First-principles data

Crystal  Space group  System  Method  Result
YNbO$_4$ (yttrium niobate)  #115  -  DFT (PBEsol)  formation enthalpy -3.0 eV per atom
ZnMgAsCl  #156  at 4.5 gigapascals  DFT (PBEsol)  volume per atom 21 Å³ per atom
TiAl (titanium aluminide)  #187  (0001) in-plane biaxial strain of -1%  LAK  density of states within about 0.2 eV of the Fermi energy 1.100 states/eV per atom; mean Fermi velocity ⟨v$_F$⟩ 3.286 10⁵ m/s; strain energy 2.321 meV atom⁻¹; direction-averaged in-plane stress σ$_{ip}$ (positive for tension) -2.304 GPa
ZrHfCo$_4$Si$_4$  #65  -  DFT (PBE)  formation enthalpy -0.8 eV per atom